When Na at the Mg position in ordered Mg0.75Cd0.25Te (No. 215) (ordered phase of the alloy, optimal growth conditions for incorporation, chemical potentials of -1.67 eV (Na) and -1.96 eV (Mg) relative to their elemental references) is calculated with r2SCAN+rVV10 with HSE06 band edges + a polaron self-interaction correction (remark: not converged with the cell's size; not checked against measurements), the defect formation energy at the valence band maximum (q = 0) is 1.28 eV.

When an F atom (in ClF; bonded to Cl) of reacted ClF3 (split into ClFO (with O from the slab, with no bond to the surface) and 2 × F (on Al)) on amorphous Al2O3 with 7.2 OH per nm² (coverage 0.90 per nm²) is calculated with HSE06 ΔSCF on r2SCAN+rVV10 geometries (remark: not checked against measurements; one small patch, and a learned potential made the glass; the surface is metastable, as it has a lower form; other products may be lower; less sure, as electrons probably drifted into a level that the hole pulls down), the F 1s BE shift from the 3-atom average of F bonded to Cl in gas-phase ClF3 is -2.26 eV.